DFT-PBEsol gives CuPd2V [P4/mmm, tetragonal] a density of states within about 0.2 eV of the Fermi level of 0.844 states/eV per atom, a mean Fermi velocity of 3.595 10⁵ m/s, a shear modulus (Hill average) of 79.05 GPa, a Young's modulus (Hill average) of 209.5 GPa, an elastic constant C11 of 317.0 GPa and an elastic constant C12 of 127.7 GPa. WC gives CuAl [P6/mmm] a density of states within about 0.2 eV of the Fermi level of 0.287 states/eV per atom.